First-principles data

| Formula | Symmetry | Case | Theory | Result |
|---|---|---|---|---|
| Pt3Ga2Si4 | Pmmn | (010) surface | the study of adsorption in the RPA (on RPBE's orbitals and structures) | ΔE_RPA(top − best non-top site) for CO -0.21 eV; RPA energy of H at the top site relative to its most stable non-top site -0.46 eV |
| tetragonal intermetallic Zr2CoGa8(001) | P4/mmm | sites: 2 | the study of adsorption in the RPA (on RPBE's orbitals and structures) | ΔE_RPA(top − best non-top site) for CO -0.27 eV |
| monoclinic intermetallic ZrTaGa4(11-1) | C2/m | sites: 2 | the study of adsorption in the RPA (on RPBE's orbitals and structures) | ΔE_RPA(top − best non-top site) for CO 0.03 eV |
| cubic ordered NiGa0.5Al0.5(110) | Fm-3m | sites: 2 | the study of adsorption in the RPA (on RPBE's orbitals and structures) | ΔE_RPA(top − best non-top site) for CO -0.35 eV |
| trigonal V4Pd2C3 (vanadium palladium carbide) | P-3m1 | (0001)-oriented surface | the study of adsorption in the RPA (on RPBE's orbitals and structures) | ΔE_RPA(top − best non-top site) for CO -0.08 eV |
| orthorhombic intermetallic MgPdAl(001) | Pnma | sites: 2 | the study of adsorption in the RPA (on RPBE's orbitals and structures) | ΔE_RPA(top − best non-top site) for CO -0.12 eV |
| Zr7C3Se6 | C2/m | (001) surface, sites: 2 | the study of adsorption in the RPA (on RPBE's orbitals and structures) | ΔE_RPA(top − best non-top site) for CO -0.45 eV |
| ZrNbGa4 | Cmcm | (001) surface, sites: 2 | the study of adsorption in the RPA (on RPBE's orbitals and structures) | ΔE_RPA(top − best non-top site) for CO -0.56 eV |
| Ir (iridium) | - | (111)-oriented surface | the study of adsorption in the RPA (on RPBE's orbitals and structures) | ΔE_RPA(top − best non-top site) for CO -0.55 eV |
| rhombohedral intermetallic RePt3(0001) | R-3m | sites: 2 | the study of adsorption in the RPA (on RPBE's orbitals and structures) | ΔE_RPA(top − best non-top site) for CO -0.02 eV |
| CaF2-type nickel disilicide(111) | - | sites: 2 | the study of adsorption in the RPA (on RPBE's orbitals and structures) | ΔE_RPA(top − best non-top site) for CO -0.14 eV |
| hexagonal Nb3Mo2Ge3C(10-10) | P63/mcm | sites: 2 | the study of adsorption in the RPA (on RPBE's orbitals and structures) | ΔE_RPA(top − best non-top site) for CO -0.21 eV |
| tetragonal CaIr2Si2 (calcium iridium silicide) | I4/mmm | (001)-oriented surface, sites: 2 | the study of adsorption in the RPA (on RPBE's orbitals and structures) | ΔE_RPA(top − best non-top site) for CO 0.09 eV |
| tetragonal intermetallic LaIr2Zn2(111) | P4/mmm | - | the study of adsorption in the RPA (on RPBE's orbitals and structures) | ΔE_RPA(top − best non-top site) for CO -0.03 eV |
| L10 PtCd(101) | - | sites: 2 | the study of adsorption in the RPA (on RPBE's orbitals and structures) | ΔE_RPA(top − best non-top site) for CO -0.27 eV |
| Pd2PtAl6 | I4/mcm | (001) surface | the study of adsorption in the RPA (on RPBE's orbitals and structures) | ΔE_RPA(top − best non-top site) for CO -0.39 eV |
| Li2Pd2Be | I4/mmm | (001) surface, sites: 2 | the study of adsorption in the RPA (on RPBE's orbitals and structures) | ΔE_RPA(top − best non-top site) for CO 0.00 eV |
| Ca2IrSi | R3m | (0001) surface | the study of adsorption in the RPA (on RPBE's orbitals and structures) | ΔE_RPA(top − best non-top site) for CO 0.31 eV |
| Pt2CuZn | P4/mmm | (111) surface, sites: 2 | the study of adsorption in the RPA (on RPBE's orbitals and structures) | ΔE_RPA(top − best non-top site) for CO -0.03 eV |
| tetragonal intermetallic TiRh3Zn2(001) | P4/nmm | sites: 2 | the study of adsorption in the RPA (on RPBE's orbitals and structures) | ΔE_RPA(top − best non-top site) for CO -0.20 eV |
| V3Pd2C2 | R-3m | (0001) surface, sites: 2 | the study of adsorption in the RPA (on RPBE's orbitals and structures) | ΔE_RPA(top − best non-top site) for CO -0.11 eV |
| tetragonal intermetallic Ru2TiAl(001) | I4/mmm | - | the study of adsorption in the RPA (on RPBE's orbitals and structures) | ΔE_RPA(top − best non-top site) for CO 0.05 eV |
| orthorhombic intermetallic Rh2InSn3(001) | Fmm2 | sites: 2 | the study of adsorption in the RPA (on RPBE's orbitals and structures) | ΔE_RPA(top − best non-top site) for CO -0.14 eV |
| L10 TiGa(110) | P4/mmm | sites: 2 | the study of adsorption in the RPA (on RPBE's orbitals and structures) | ΔE_RPA(top − best non-top site) for CO 0.26 eV |